Calculations on hexagonal PbTa2PS2 [P-6m2] with DFT-r2SCAN yield a net magnetic moment μ of 0.00 μ_B/atom.